Computed values

| compound | case | method | remark | segregation energy of the interstitial solute to the free surface, referenced to an interstitial site in bulk Ag, most favourable site on either fracture surface (negative favours segregation) [eV] |
|---|---|---|---|---|
| N-doped Ag Σ5 (210)[001] symmetric tilt grain boundary (fcc) | Γ = 1/0.75 atoms/nm² | r²SCAN | not checked against measurements | -0.53 |